According to HSE06 on r2SCAN+rVV10 geometries, polar orthorhombic (Pca21) ZrO2 with Si on 6.25% of the cation sites (stress-free, one quasi-random Zr30Si2O64 cell) (remark: not checked against measurements) has a computed band-gap energy (counting any defect levels) of 5.43 eV.